First-principles data

A defect pair of Ba replacing Hf and Lu replacing Hf in baddeleyite-type hafnium(IV) oxide was studied in HSE (remark: the host may rearrange around Ba_Hf–Lu_Hf(0)), where its spin magnetic moment in the 0 charge state equals 1 μB.
N replacing S in strontium thioaluminate in Fddd (Wyck. 32h, x/a = 0.01, y/b = 0.35, z/c = 0.5, allowed chemical potentials that minimize the defect's E_f) was studied in r2SCAN with HSE06 band edges, where its formation energy (EF = Eg/2) equals 1.99 eV.
A defect pair of Ga replacing Zr and Hf replacing Zr in monoclinic zirconium(IV) oxide in P2₁/c was studied in PBE0, where its pairing energy (isolated defects minus complex) for (Ga_Zr–Hf_Zr)⁰ from Ga_Zr⁰ + Hf_Zr⁰ equals 0.01 eV and its pairing energy (isolated defects minus complex) for (Ga_Zr–Hf_Zr)⁻ from Ga_Zr⁻ + Hf_Zr⁰ equals 0.01 eV.
Within HSE, vanadium replacing Hf in 1T-hafnium(IV) sulfide in P3̄m1 is found to have a (0/-) CTL above the VBM of 0.42 eV, a (0/-) CTL below the CBM of 1.46 eV, a (-/2-) CTL above the VBM of 1.76 eV and a (-/2-) CTL below the CBM of 0.12 eV.